Calculated properties

bare (100) face of TiN, reaction HfCl4 → HfCl3* + Cl* at a full inhibitor layer of pyridine (bound by pyridine → C5H4N* + ½ H2; 4.5 per nm²), less one molecule per cell,, 1.78 nm² surface unit cell, gas-phase pressure of 10 Pa; transition-state theory on r²SCAN+rVV10 (remark: not checked against measurements; an unconfirmed saddle; other bonds change too; with estimated vibrations); Arrhenius activation energy for reaction from the adsorbed state (250 °C): 0.98 eV; log10 of the pre-exponential factor for the reaction from the adsorbed state in s⁻¹ at 250 °C: 13.1; log10[k(250 °C)/s⁻¹] for the adsorbed precursor state reacting: 3.7; log10 of the backward rate constant (s⁻¹) at 250 °C: 5.2; log10(r_fwd / s⁻¹) per site at 250 °C, reverse reaction neglected: 0.7